## VW in Cmmm, No. 65, (100)-oriented surface, t_film = 7.7 Å
r2SCAN+D3(BJ)-ATM results
remark: doubtful
net moment: 0.45 μB per atom

## K2Pb2O3 in I213, Ga substituting for Pb, 1 in 8
HSE06 results
calculated widest gap near the Fermi level: 0.867 eV
calculated gap between filled and empty levels: 0.000 eV

## TiTa5Al2C4 in P-3m1, No. 164, neutral V_C center (next to 3 Ta and 3 Ti), supercell size: 48 atoms, reference: pure elements
PBEsol results
remark: doubtful
defect formation energy: 2.02 eV

## orthorhombic KCN in Pmmn, No. 59, (001)-oriented surface, t_film = 21.1 Å
HSE06 results
ionization potential: 7.44 eV

## ErCu2Si2 in I4/mmm, No. 139, (100)-oriented surface, t_film = 5.9 Å
PBEsol results
work function: 4.18 eV

## CaSnBr4 in C2/m, No. 12
HSE06 results
calculated widest gap near the Fermi level: 3.254 eV
calculated gap between filled and empty levels: 3.254 eV

## HgSbTeI in Cm, No. 8
HISS results
calculated band gap: 1.60 eV

## 4Hb-TaS2 in P63/mmc, No. 194, Al_Ta center (site 1 of 2), 1 out of 12
LDA results
density of states within about 0.4 eV of the Fermi level: 0.499 states/eV per atom